Computed values

the gas-phase reaction HfCp2Me2 + HF → HfCpMe2F + CpH | PBE0-D3(BJ) (remark: not checked against measurements; the barrier from the reactants' complex may be much higher) | ΔH‡ (298 K), one step, relative to separated reactants: 57.1 kJ/mol | activation entropy at 298 K and 1 bar for a single step, relative to separated reactants: -131 J/(mol K)
gas-phase reaction Mg(NEtMe)2 → MgH(NEtMe) + MeN=CHMe | PBE0-D3(BJ) (remark: not checked against measurements; the saddle lies below the separated products) | enthalpy of activation, ΔH‡, at T = 298 K for one step: 116.7 kJ/mol | Δ‡S (one step, 298 K, 1 bar): 0 J/(mol K)
gas-phase reaction ZrCl3(OEt) → ZrHCl3 + MeCHO | PBE0-D3(BJ) (remark: not checked against measurements; the saddle lies below the separated products) | enthalpy of activation, ΔH‡, at T = 298 K for one step: 217.8 kJ/mol | Δ‡S (one step, 298 K, 1 bar): -2 J/(mol K)
gas-phase reaction CoCp2 + Si(OH)(NH2)3 → Co(OSi(NH2)3)Cp + CpH, second reactant: a molecular model of a silanol on nitride; surface modeled: silicon nitride | r2SCAN-D4//ωB97X-D3(BJ) (remark: not checked against measurements; the saddle lies below the separated products; another of the model's groups binds in the highest saddle, which may lie too low) | enthalpy of activation at 298 K relative to the separated reactants on the quartet path: 72.9 kJ/mol
gas-phase abstraction Co(tmeda)Cl2 + H → Co(CH3N(CH2)CH2CH2N(CH3)CH3)Cl2 + H2, tmeda: tetramethylethylenediamine | PBE0-D3(BJ)//ωB97X-D3(BJ) (remark: the same calculation in ωB97M-V missed its lab check on activation energies; spin-contaminated) | ΔH‡ (298 K, triplet path, vs. separated reactants): 44.0 kJ/mol
protonolysis reaction Al(CH3)2Cl(g) + HI(g) → Al(CH3)ClI(g) + CH4(g) | PBE0-D3(BJ)//ωB97X-D3(BJ) (remark: the same calculation in ωB97M-V missed its lab check on activation energies) | ΔH‡ (298 K, singlet path, vs. separated reactants): -2.8 kJ/mol
gas-phase reaction HfCpCl3 + C6H5OH → Hf(OC6H5)Cl3 + CpH, second reactant: a molecular model of a phenolic hydroxyl; surface modeled: an oxidised carbon mask, or a resist | PBE0-D3(BJ)//ωB97X-D3(BJ) (remark: not checked against measurements) | ΔH‡ (298 K, singlet path, vs. separated reactants): 71.3 kJ/mol
gas-phase reaction ZrEt4 + H2S → ZrEt3(SH) + C2H6 | PBE0-D3(BJ) (remark: not checked against measurements; the barrier from the reactants' complex may be much higher) | ΔH‡ (298 K), one step, relative to separated reactants: -6.8 kJ/mol | activation entropy at 298 K and 1 bar for a single step, relative to separated reactants: -184 J/(mol K)
gas-phase reaction AlHMe2 + NH3 → AlMe2(NH2) + H2 | CCSD(T)//PBE0-D3(BJ) (remark: not checked against measurements; the barrier from the reactants' complex may be much higher) | ΔH‡ (298 K), one step, relative to separated reactants: 5.3 kJ/mol
the gas-phase reaction InMe2Et → InHMe2 + C2H4 | ωB97M-V//PBE0-D3(BJ) (remark: not checked against measurements) | enthalpy of activation, ΔH‡, at T = 298 K for one step: 151.3 kJ/mol | ΔG^‡ for one step at 298 K, 1 bar: 162 kJ/mol | ΔG^‡ for one step at 500 K, 1 bar: 167 kJ/mol | ΔG^‡ for one step at 700 K, 1 bar: 172 kJ/mol
the gas-phase reaction GeH3(NHtBu) → GeH2 + tBuNH2 | ωB97M-V//PBE0-D3(BJ) (remark: not checked against measurements) | enthalpy of activation, ΔH‡, at T = 298 K for one step: 227.2 kJ/mol | ΔG^‡ for one step at 298 K, 1 bar: 227 kJ/mol | ΔG^‡ for one step at 500 K, 1 bar: 226 kJ/mol | ΔG^‡ for one step at 700 K, 1 bar: 226 kJ/mol
gas-phase reaction Hf(NMe2)3(NEtMe) → Hf(NHMe)(NMe2)3 + C2H4 | ωB97M-V//PBE0-D3(BJ) (remark: not checked against measurements) | enthalpy of activation, ΔH‡, at T = 298 K for one step: 277.8 kJ/mol | ΔG^‡ for one step at 298 K, 1 bar: 278 kJ/mol | ΔG^‡ for one step at 500 K, 1 bar: 278 kJ/mol | ΔG^‡ for one step at 700 K, 1 bar: 279 kJ/mol
TiBr4 + CH3 → TiBr3 + CH3Br (abstraction, gas phase) | PBE0-D3(BJ)//ωB97X-D3(BJ) (remark: the same calculation in ωB97M-V missed its lab check on activation energies) | ΔH‡(298 K) relative to separated reactants on the doublet surface: 16.3 kJ/mol
the gas-phase reaction Be(NEtMe)2 → Be(NHMe)(NEtMe) + C2H4 | PBE0-D3(BJ) (remark: not checked against measurements) | enthalpy of activation, ΔH‡, at T = 298 K for one step: 288.9 kJ/mol | Δ‡S (one step, 298 K, 1 bar): 10 J/(mol K)
gas-phase reaction Zr(NHMe)4 → ZrH(NHMe)3 + HN=CH2 | ωB97M(2)//ωB97M-V (remark: not checked against measurements; the saddle lies below the separated products) | enthalpy of activation, ΔH‡, at T = 298 K for one step: 167.3 kJ/mol
gas-phase reaction Li(OiPr) → LiH + Me2CO | PBE0-D3(BJ)//ωB97M-V (remark: not checked against measurements; the saddle lies below the separated products) | enthalpy of activation, ΔH‡, at T = 298 K for one step: 113.6 kJ/mol
the gas-phase ligand exchange SiF4 + AlH3 → SiHF3 + AlH2F | ωB97M-V//ωB97X-D3(BJ) (remark: not checked against measurements) | ΔH‡ (298 K, singlet path, vs. separated reactants): -7.9 kJ/mol
gas-phase abstraction Rh(EtCp)(chd) + H → Rh(cyclo[C(CH2CH2)CHCHCHCH])(chd) + H2, chd: 1,3-cyclohexadiene | r2SCAN-D4//ωB97X-D3(BJ) (remark: the same calculation in ωB97M-V missed its lab check on activation energies) | ΔH‡(298 K) relative to separated reactants on the doublet surface: 8.3 kJ/mol
gas-phase reaction WF6 + Si(OH)(CH3)(OSiH3)2 → W(OSi(CH3)(OSiH3)2)F5 + HF, second reactant: a molecular model of a silanol beside a methyl; surface modeled: a low-k organosilicate | PW6B95-D3(BJ)//ωB97X-D3(BJ) (remark: not checked against measurements) | ΔH‡ (298 K, singlet path, vs. separated reactants): 40.2 kJ/mol
the gas-phase reaction SiH3(GeH3) → SiH2 + GeH4 | CCSD(T)//ωB97M-V (remark: the same calculation in ωB97M-V missed its lab check; the saddle lies below the separated products) | enthalpy of activation, ΔH‡, at T = 298 K for one step: 206.2 kJ/mol
protonolysis reaction Zn(CH3)2(g) + CH3OH(g) → Zn(CH3O)(CH3)(g) + CH4(g) | ωB97M-V//ωB97X-D3(BJ) (remark: this method missed its lab check on activation energies) | ΔH‡ (298 K, singlet path, vs. separated reactants): 67.5 kJ/mol
silyl-transfer reaction ScCl3 + SiH4 → Sc(SiH3)Cl2 + HCl in the gas phase | r2SCAN-D4//ωB97X-D3(BJ) (remark: not checked against measurements; the saddle lies below the separated products) | ΔH‡ (298 K, singlet path, vs. separated reactants): 144.3 kJ/mol
gas-phase insertion WH2Cp2 + SiH2 → WH(SiH3)Cp2 | PW6B95-D3(BJ)//ωB97X-D3(BJ) (remark: the same calculation in ωB97M-V missed its lab check on activation energies) | ΔH‡ (298 K, singlet path, vs. separated reactants): -90.2 kJ/mol
gas-phase reaction SiH3(nPr) → SiH4 + propene | CCSD(T)//PBE0-D3(BJ) (remark: not checked against measurements) | enthalpy of activation, ΔH‡, at T = 298 K for one step: 318.0 kJ/mol